r²SCAN+rVV10 run on CaAg3Te3 (space group R-3) finished: wavelength of the reflectance dip = 700 nm, reflectance at the local minimum of the reflection spectrum = 7 %
r2SCAN run on Sc4In3Ga (space group P4/mmm) finished: wavelength of the reflectance dip = 690 nm, reflectance at the local minimum of the reflection spectrum = 46 %
r2SCAN run on MgRuSi2 (space group Cmcm) finished: wavelength of the reflectance dip = 720 nm, reflectance at the local minimum of the reflection spectrum = 42 %
r2SCAN run on BaCu4Si2 (space group Cmmm) finished: wavelength of the reflectance dip = 670 nm, reflectance at the local minimum of the reflection spectrum = 47 %